First-principles data

When the reaction SiH2Cl2(g) → SiH2Cl* + Cl* (dissociative adsorption; SiH2Cl goes to the C atom and Cl to the Si atom) at two bonded surface atoms (bare Si and bare C) on otherwise H-passivated 4H-SiC(11-20) (1.07 nm² cell) is calculated with r2SCAN+rVV10, the Si-C bond length of the newly formed bond in the product is 1.93 Å and the Cl-Si bond length of the newly formed bond in the product is 2.09 Å.